Simulation summary

With r2SCAN, we obtain for WRuCoNi (Pmmm, no. 47) (+1% biaxial strain in the (001) plane) a cell volume per atom of 12.6 Å^3/atom.
With PBEsol, we obtain for Rb2NaBeF6 (Fm-3m, no. 225) a cell volume per atom of 13.6 Å^3/atom.
Calculations on WAs2 (C2/m, no. 12) (+0.5% biaxial strain in the (001) plane) with r2SCAN yield a cell volume per atom of 17.1 Å^3/atom.
Calculations on Li2CaOSe (P4/mmm, no. 123) with MS-PBEl yield a cell volume per atom of 15.8 Å^3/atom.